Calculations on the O-O pair (O(N)–O(N)) in beta-Si3N4 (charge 0, C1 symmetry, atom: the defect's O with the shorter distance to its nearest Si, with 2 Si as neighbours) with r²SCAN (remark: the structure may be metastable in r2SCAN) yield a Si–O–Si bond angle of 148 degrees.

With r²SCAN, we obtain for the O-Pt pair (O(i)–Pt(Si)) in diamond cubic Si (charge 0, Cs symmetry, atom: the defect's O, with 2 Si as neighbours) a Si–O–Si bond angle of 172 degrees.